Calculated properties

τ-boride Nb2Co21B6 by PBE -> formation energy -0.27 eV/atom
MgMn6Sn6 (P6/mmm), ferromagnetic order by r2SCAN (remark: doubtful) -> formation energy -0.05 eV/atom
SrO2 (I4/mmm) by MACE-MPA-0 (machine-learned potential) -> formation energy -2.06 eV/atom [expt.: formation enthalpy = -633.4 kJ/mol, or -2.188 eV/atom (298 K)]
K2TlFeF6 (Fm-3m) by PBE+U -> formation energy -2.70 eV/atom
NbCrN2 (P-6m2) by PBEsol -> formation energy -0.89 eV/atom
K5AuSb2 (R-3m) by MACE-MPA-0 (machine-learned potential) -> formation energy -0.48 eV/atom
HfGe (Cmcm) by PBEsol (remark: doubtful: it includes the strain energy of another functional's geometry) -> formation energy -0.51 eV/atom
Mn5NiSnGe (Amm2) by MACE-MPA-0 (machine-learned potential) -> formation energy -0.02 eV/atom